Computed values

r2SCAN with spin–orbit coupling + Boltzmann transport with a constant mean free path gives Ca$_{2}$Pd$_{3}$Sb$_{4}$ (I4/mmm) (r²SCAN geometry) (remark: the same calculation in r2SCAN missed its lab check; a component's sign depends on the scattering that is assumed; may not be converged; so anisotropic that a polycrystal's value can lie far from the mean) a weak-field ordinary Hall coefficient at 295 K with the magnetic field along the a axis of 2.71 ×10⁻¹⁰ m³/C, a low-field ordinary R$_{H}$ (295 K, H ∥ c) of 0.890 ×10⁻¹⁰ m³/C and a direction-averaged ordinary low-field Hall coefficient R$_{H}$ at 295 K (negative for electrons) of 2.10 ×10⁻¹⁰ m³/C.